Calculated properties

[r2SCAN+rVV10] initially bare Al(100), after adsorbing 12.6 O per nm², 1.27 nm² cell (remark: a rebuilt layer, which a real surface needn't reach): number of severed backbonds in the slab cell = 56